[r²SCAN+rVV10] atomic H adsorbed on fluorinated monoclinic HfO2(-111), with 18.3 F per nm², surface concentration 0.76E14 cm-2 (remark: the surface is metastable, as it has a lower form; a bond of the surface opens): length of the shortest adsorbate-to-surface H-F bond = 1.02 Å
[r²SCAN+rVV10//rev-vdW-DF2] cyclo[C(CH₂CH₃)CH₂CH₂CH₂CH₂]* on Si-terminated NiSi₂(111) (remark: the same calculation in rev-vdW-DF2 missed its lab check): formation energy relative to CH₄(g) and H₂(g) = 4.70 eV
[LAK] rock-salt SnP (Fm3̄m), r2SCAN-relaxed structure: ρ₀λ figure of merit in the constant-mean-free-path approximation = 9.38 ×10⁻¹⁶ Ω m²
[DFT-LDA] wurtzite AlN with Be on 8.33% of the cation sites and Sn on 8.33% of the cation sites, stress-free, one quasi-random Al40Be4Sn4N48 cell, single domain (remark: not checked against measurements): piezoelectric stress constant e33 = 1.74 C m⁻², piezoelectric stress constant e31 = -0.67 C m⁻², piezoelectric stress constant e15 = -0.37 C m⁻², thin-film piezoelectric stress constant e31,f (clamped) = -1.24 C m⁻²
[RPBE//r²SCAN+rVV10] amorphous SiO2 with 4.1 OH per nm², etch step (*O)3Si(OH) + HCl(g) → (*O)3SiCl + H2O(g) (HCl replacing OH), at a site where one Si atom starts bonded to O at 1.59, O at 1.61, O at 1.64, O at 1.65 Å, 1.45 nm² cell (remark: r2SCAN+rVV10 missed its lab check on barriers; a lower path may exist; one patch of a glass that a learned potential made; one site of one small amorphous model; the surface is metastable, as it has a lower form): activation energy from the adsorbed state = 1.57 eV, ΔETS (relative to the separated reactants) = 1.40 eV, Ea,rev (from the adsorbed products) = 0.97 eV
[DD-PBE0 + transition-state theory with r²SCAN prefactors] interstitial hydrogen in amorphous indium gallium zinc oxide (In:Ga:Zn = 1:4:1), independent structural model 7 with 174 atoms (remark: a learned potential made the glass; the activation energy is too high, to judge by measurements): base-10 logarithm of the defect diffusivity in cm²/s at 100 °C in the +1 charge state = -18.9, base-10 logarithm of the defect diffusivity in cm²/s at 200 °C in the +1 charge state = -15.4, base-10 logarithm of the defect diffusivity in cm²/s at 300 °C in the +1 charge state = -13.1, base-10 logarithm of the defect diffusivity in cm²/s at 400 °C in the +1 charge state = -11.5
[PBE0-D3(BJ)/SMD//B3LYP-D4] aqueous cleavage of the Si-O bond of Si(OH)3-OSi(OH)3 (a cluster model of SiO2) by water (helped by NH4⁺), with 3 extra explicit water molecules and 1 M etchant, via an associative route (remark: this method missed its lab check): complexation free energy at 25 °C (reactant complex minus separated reactants) = -1.0 kJ mol⁻¹, Gibbs free energy at 25 °C of adduct intermediate Int1 referenced to the infinitely separated reactants = 58.8 kJ mol⁻¹, Gibbs free energy of the second intermediate (adduct) relative to the separated reactants at 25 °C = 74.0 kJ mol⁻¹, free energy of the H-transfer transition state TS3 relative to the isolated reactants at 25 °C = 78.4 kJ mol⁻¹, G_rel of the 3rd intermediate (adduct, T = 25 °C, zero at isolated reactants) = 75.6 kJ mol⁻¹, fourth transition-state free energy with respect to infinitely separated reactants (silicon–oxygen bond cleavage, 25 °C) = 76.6 kJ mol⁻¹
[HSE06 ΔSCF on r²SCAN geometries] amorphous InGaZnO4 (cooled at 270 K/ps), O atom (neighbours Ga at 1.84 Å (which has 4 O), Ga at 1.92 Å (4 O), In at 2.24 Å (5 O), In at 2.46 Å (6 O); 3.13 Å from the defect) at an O vacancy (charge +2; the missing O was bonded to 1 In, 1 Ga and 1 Zn; nearest metals Zn at 1.7 Å, In at 2.1 Å, Ga at 2.9 Å, Zn at 3.2 Å and Zn at 3.5 Å) (remark: not checked against measurements; a learned potential made the glass; includes a lasting rearrangement of the glass; without the cell's charged background, about 0.2 eV higher per unit of positive charge): O 1s BE shift vs. mean O BE of the defect-free film = 1.08 eV